O vacancy with added H near the interface of amorphous HfO2 on monolayer WSe2, 2.0 Å from interface 1 on the amorphous HfO2 side by TASK (remark: one site in one model; the passivant doesn't stay bonded at the defect; a nearby site is lower; a lower state of another sort isn't counted; includes a wider rearrangement of the stack; an unsure charge correction; the same calculation in HSE06 missed its lab check) -> energy separation from the monolayer WSe2 VBM up to the (+3/+1) transition level 0.64 eV